Calculated properties

Crystal	Space group	Case	Theory	Remark	Result
surface obtained by adsorbing 6.8 HCl per nm² on the bare (111) face of bixbyite-structured In₂O₃	-	removal of one surface atom as InCl3(g), 1.78 nm² cell	RPBE//r2SCAN+rVV10	not checked against measurements; a rebuilt layer, which a real surface needn't reach; an upper bound	minimum removal energy over the sites sampled, any ligands coming from the surface 0.79 eV
a-InGaZnO (In:Ga:Zn = 3:1:1)	-	O atom (bonded to 1 In and 2 Ga; 3.94 Å from the defect) at interstitial H (charge +1; as a hydroxyl; nearest metals Zn at 2.2 Å, In at 2.4 Å, In at 2.6 Å, Ga at 2.6 Å and In at 2.9 Å)	LAK on r2SCAN geometries	such values missed their lab check; a learned potential made the glass	NQCC C_Q for ¹⁷O 5.42 MHz
one Re atom on a free-standing trigonal-prismatic (1H) WSe₂ monolayer with two adjacent Se top-bottom pairs missing	-	-	RPBE on r2SCAN+rVV10 geometries	the same calculation in r2SCAN+rVV10 missed its lab check; at its deepest site the atom has taken the place of one W, which it pushed off	binding energy at the most stable site, relative to the free atom (positive = bound) 4.74 eV; energy at the most stable site relative to an adatom on the pristine sheet -4.67 eV
hexagonal Mg	P6₃/mmc	cleavage along the (11-20) plane, cut between atomic planes 1.59 Å apart	RPBE on rescaled r2SCAN geometries	not checked against measurements	Griffith work of fracture after relaxation in a 1×1 in-plane cell (both fracture surfaces together) 1.373 J m-2; unrelaxed cleavage energy (total for both faces) 1.393 J m-2; rigid-block cohesive strength estimated at the separation of maximum traction in r2SCAN 6.83 GPa
amorphous In-Zn oxide (In:Zn = 1:1)	-	O atom (bonded to 2 In and 2 Zn; 3.52 Å from the defect) at an O vacancy holding two H (charge 0; as two H on metals; the missing O was bonded to 3 In and 1 Zn; nearest metals Zn at 1.9 Å, In at 2.1 Å, In at 2.2 Å, In at 2.8 Å and In at 3.0 Å)	r²SCAN	not checked against measurements; a learned potential made the glass; with the core hole its sign may differ	initial-state O 1s binding energy relative to the average for oxygen in the defect-free film -0.15 eV; initial-state contribution to the O 1s binding energy shift, referenced to the same atom with no defect present 0.14 eV
elementary step Hf(NH)Br₄* → Hf(NH)Br₃* + Br* at the Hf/N-terminated (100) surface of HfN	-	-	RPBE//rev-vdW-DF2	this method puts whole depositions too far uphill	reaction energy for separately adsorbed reactants and products -0.61 eV
gaseous NbF5(NCMe)	-	name: (acetonitrile)pentafluoroniobium	B2GP-PLYP-D3(BJ)//ωB97X-D3(BJ)	not checked against measurements; an electronic state is unsure	VIE 13.90 eV
SiMe3Cl adsorbed on amorphous Si3N4 with 4.3 F and 4.3 NH per nm²	-	coverage 0.86 per nm², intact	r2SCAN+rVV10	one small patch, and a learned potential made the glass; the surface is metastable, as it has a lower form	Q_Bader(adsorbate), net 0.03 e; vacuum energy level shift on adsorption -0.40 eV
cubic RhSi	P2₁3	B20 structure, in tension along [110], other stresses relaxed	r²SCAN	-	lowest Γ-point optical phonon frequency at 10% tension (imaginary given as negative) 1.86 THz
Cu-site Zn in amorphous Cu₅₀Ta₅₀	-	mean over sites	r²SCAN	this method missed its lab check; a learned potential made the glass; only 2 sites gave a value; sites were chosen for an easy hop of the host's atom	difference in vacancy-mediated diffusion activation energy from Cu self-diffusion, taken as barrier difference less vacancy binding energy -0.20 eV
a-InGaZnO (In:Ga:Zn = 1:2:1)	-	Zn atom (neighbours O at 1.94, 1.97, 2.01 and 2.05 Å; nearest metal In at 2.96 Å; 4.78 Å from the defect) at an O vacancy with two H 2.4 and 2.7 Å away (charge +1; as H2; the missing O was bonded to 1 In, 1 Ga and 1 Zn; the metals nearest to the vacant site are Ga at 2.0 Å, Zn at 2.0 Å, In at 2.9 Å, Ga at 3.1 Å and Ga at 3.2 Å)	r²SCAN	a learned potential made the glass; this form is never the stable one in HSE06	integrated s spin density within the atom's PAW sphere 0.003 electrons; p-orbital spin population in the atom's PAW sphere 0.002 electrons; d-orbital spin population in the atom's PAW sphere 0.001 electrons
monoclinic ZrO₂	-	Ge-on-Zr substitution neighboring a Mg-on-Zr substitution, charge -1, spin 1/2, about C1 symmetry	PBEsol on HSE06 geometries	this charge is never the stable one	integrated spin density summed over all Ge sites 0.00 electrons; integrated spin density summed over all Mg sites 0.00 electrons; integrated spin density summed over all O sites 1.01 electrons; integrated spin density summed over all Zr sites -0.01 electrons
hydroxylated monoclinic HfO₂(001), with 7.6 bridging OH per nm²	-	etch step *Hf + *OH + HF(g) + NH3(g) → *Hf-F + H2O(g) + NH3(g) (HF turning OH into H2O, with NH3 as the proton's relay), 1.06 nm² cell	ωB97M-V//r2SCAN+rVV10	not checked against measurements	total adsorption energy of both molecules before reaction, negative if bound -1.10 eV; ΔE_rxn (separated reactants → separated products) 0.53 eV; ΔE (separated reactants → separated products, best site) -0.44 eV
a-Si₄O₅N₂	-	reaction Si-N + HBr → Si-Br + H-N of one molecule with one Si-N bond, at one 1.75 Å bond picked for a low product, with the attacked Si bonded to 2 O and 2 N, and the leaving N to 3 Si at angles of 88° and 137° to the bond	r2SCAN+rVV10	a learned potential made the glass	ΔE_ZPE (free gas + empty glass → pre-reactive complex) 0.06 eV; ZPE of the transition state minus that of the free gas and the empty glass -0.01 eV; ZPE-corrected minus uncorrected reaction energy (both measured from the free gas and the empty glass) 0.15 eV
amorphous Ga₂O₃	-	O atom (neighbours Ga at 1.77 Å (which has 4 O), Ga at 1.78 Å (4 O); 1.89 Å from the defect) at an O vacancy (charge +2; the missing O was bonded to 3 Ga; nearest metals Ga at 2.4 Å, Ga at 2.7 Å, Ga at 2.8 Å, Ga at 3.0 Å and Ga at 3.0 Å)	HSE06 ΔSCF on r2SCAN geometries	not checked against measurements; a learned potential made the glass; without the cell's charged background, about 0.2 eV higher per unit of positive charge	O 1s core-level binding energy shift relative to the O average in the defect-free film -1.19 eV
homogeneous gas reaction in which WOF₄ and BCl₃ swap ligands to yield WOClF₃ and BCl₂F	-	-	ωB97M-V//ωB97X-D3(BJ)	not checked against measurements	enthalpy change from reactants to products at 298 K -33.8 kJ mol⁻¹; reaction free energy ΔG at 100 °C and 1 bar -41.3 kJ mol⁻¹; reaction free energy ΔG at 200 °C and 1 bar -43.2 kJ mol⁻¹; reaction free energy ΔG at 300 °C and 1 bar -45.1 kJ mol⁻¹; reaction free energy ΔG at 400 °C and 1 bar -46.9 kJ mol⁻¹
bare Cu(111)	-	one impact of a neutral 35 eV Ar atom, incident along the normal, aimed at a point 0.1 Å from the middle of the widest gap between the top atoms, on a line that passes 1.36 Å from Cu at the top and 1.47 Å from Cu at the top, slab at 0 K, depths below the host's highest atom, negative above it	r2SCAN molecular dynamics	one trajectory, not a mean	increase in potential energy at t = 27.8 fs 18.06 eV; increase in potential energy at t = 41.2 fs 12.11 eV; increase in potential energy at t = 113.6 fs 20.63 eV; increase in potential energy at t = 158.6 fs 17.26 eV; increase in potential energy at t = 197.5 fs 12.87 eV; increase in potential energy at t = 235.5 fs 12.56 eV
gas-phase ligand exchange Ti(CH3)2Cp2 + Zn(C2H5)2 → Ti(C2H5)(CH3)Cp2 + Zn(C2H5)(CH3)	-	-	PW6B95-D3(BJ)//ωB97X-D3(BJ)	not checked against measurements	activation enthalpy at 298 K relative to the separated reactants on the singlet surface 67.3 kJ mol⁻¹
clean C54 TiSi₂(001) surface	-	intact adsorbed COS, coverage 0.64 per nm²	r2SCAN on r2SCAN+rVV10 geometries	the thin slab distorts; the surface is metastable, as it has a lower form; partly dissociated, with a bond stretched by over 18%	electron work function (EWF) with adsorbate 4.06 eV
a-InGaZnO (In:Ga:Zn = 2:1:2)	-	Ga atom (bonded to 5 O; to 4 O without the defect; 2.55 Å from the defect) at an O vacancy holding two H (charge 0; as two H on metals; the missing O was bonded to 1 In, 1 Ga and 1 Zn; nearest metals Ga at 1.7 Å, Zn at 2.1 Å, In at 2.2 Å, Zn at 3.4 Å and Ga at 3.5 Å)	r²SCAN	not checked against measurements; a learned potential made the glass; with the core hole its sign may differ	initial-state Ga 1s binding energy relative to the average for gallium in the defect-free film 0.11 eV; initial-state contribution to the Ga 1s binding energy shift, referenced to the same atom with no defect present -0.20 eV
Ta-site Si in amorphous TaC	-	mean over sites	RPBE on r2SCAN geometries	not checked against measurements; a learned potential made the glass; some hops differ from the host atom's; only 1 site gave a value; sites were chosen for an easy hop of the host's atom	E_b(solute–V_Ta), neighbouring pair, positive for attraction 0.54 eV; difference in vacancy-mediated diffusion activation energy from Ta self-diffusion, taken as barrier difference less vacancy binding energy -1.65 eV
fluorine at the (10-13)[1-210] symmetric tilt grain boundary in hcp ruthenium	-	substituting for Ru 0.7 Å from the boundary plane, one solute atom per 0.67 nm²	r²SCAN	this method missed its lab check	solute segregation energy, referenced to a substitutional site in bulk Ru (negative values favour segregation) -1.56 eV
Hf	P63/mmc	Na on Hf's site	r²SCAN	not checked against measurements	heat of solution of Na from bulk sodium 1.96 eV
gaseous Hf(NH2)2(NMe2)	-	name: diamido(dimethylamido)hafnium	G0W0@ωB97X-D3(BJ)//ωB97X-D3(BJ)	not checked against measurements	ionisation energy of occupied level 19, counted from the highest, degenerate levels grouped 39.2 eV; ionisation energy of occupied level 20, counted from the highest, degenerate levels grouped 39.6 eV